Calculated properties

Formula & Symmetry & Case & Method & Remark & Result \\
\hline
hafnium(IV) carbide & Fm-3m, #225 & vacancy-mediated migration of silver, substitutional on the Hf site, paired with a Hf vacancy, chemical potentials limited by the elemental phases or spontaneous vacancy formation, competing compounds neglected & RPBE on r²SCAN geometries & the same calculation in r2SCAN missed its lab check; an upper bound; a lower path may be missing; diffusion in real samples may be far faster & Q with thermal equilibrium vacancies (Hf-rich limit) 10.51 eV; Q with thermal equilibrium vacancies (C-rich limit) 9.39 eV \\
Nb4N3 & I4/mmm, #139 & vacancy-mediated migration of nickel, substitutional on the Nb site, paired with a Nb vacancy, chemical potentials limited by the elemental phases or spontaneous vacancy formation, competing compounds neglected & RPBE on r²SCAN geometries & the same calculation in r2SCAN missed its lab check; a lower path may be missing; diffusion in real samples may be far faster & Q with thermal equilibrium vacancies (Nb-rich limit) 4.11 eV; Q with thermal equilibrium vacancies (N-rich limit) 2.73 eV \\
titanium disilicide & Fddd, #70 & vacancy-mediated migration of potassium, Si-site species + V_Si pair, cell setting a < b < c, chemical-potential range cut off by elemental precipitation or spontaneous vacancies, stability against other compounds not imposed & RPBE on r²SCAN geometries & the same calculation in r2SCAN missed its lab check; diffusion in real samples may be far faster & Q with thermal equilibrium vacancies (Ti-rich limit) 1.82 eV; Q with thermal equilibrium vacancies (Si-rich limit) 2.60 eV \\
VN & P-6m2 & Mo migration by the vacancy mechanism, on V's site, paired with a vacancy of V, rich limits set by the pure elements or spontaneous vacancies, ignoring other compounds & DFT-r2SCAN & this method missed its lab check; diffusion in real samples may be far faster & Q with thermal equilibrium vacancies (V-rich limit) 7.43 eV; Q with thermal equilibrium vacancies (N-rich limit) 4.72 eV \\
columbium carbide & Fm-3m, #225 & vacancy-mediated migration of gallium, substitutional on the Nb site, paired with a Nb vacancy, chemical potentials limited by the elemental phases or spontaneous vacancy formation, competing compounds neglected & optB86b-vdW on r²SCAN geometries & the same calculation in r2SCAN missed its lab check; diffusion in real samples may be far faster & Q with thermal equilibrium vacancies (Nb-rich limit) 7.90 eV; Q with thermal equilibrium vacancies (C-rich limit) 7.78 eV \\
rhodium aluminide & Pm-3m, #221 & vacancy-mediated migration of rhenium, substitutional on the Rh site, paired with a Rh vacancy, chemical potentials limited by the elemental phases or spontaneous vacancy formation, competing compounds neglected & RPBE on r²SCAN geometries & the same calculation in r2SCAN missed its lab check; diffusion in real samples may be far faster & Q with thermal equilibrium vacancies (Rh-rich limit) 5.79 eV; Q with thermal equilibrium vacancies (Al-rich limit) 4.21 eV \\
TiB2 & P6/mmm & Re migration by the vacancy mechanism, on Ti's site, paired with a vacancy of Ti, rich limits set by the pure elements or spontaneous vacancies, ignoring other compounds & PBEsol on r²SCAN geometries & the same calculation in r2SCAN missed its lab check; may not be converged with the cell's size; diffusion in real samples may be far faster & Q with thermal equilibrium vacancies (Ti-rich limit) 12.10 eV; Q with thermal equilibrium vacancies (B-rich limit) 8.72 eV \\
elemental ruthenium & P6_3/mmc, #194 & vacancy-mediated migration of yttrium, substitutional on the Ru site, paired with V_Ru & PBEsol on r²SCAN geometries & the same calculation in r2SCAN missed its lab check on differences between solutes & activation energy of diffusion with equilibrium vacancies 4.53 eV; activation energy for diffusion with a frozen-in vacancy concentration 1.49 eV \\